C12H13Cl3O (P2_1) by r2SCAN with spin–orbit coupling -> valence spin splitting 0.00 meV, conduction spin splitting 0.00 meV
MnLi4H6 (Im-3m) by r²SCAN -> distance to the next valence band of its spin 0.02 eV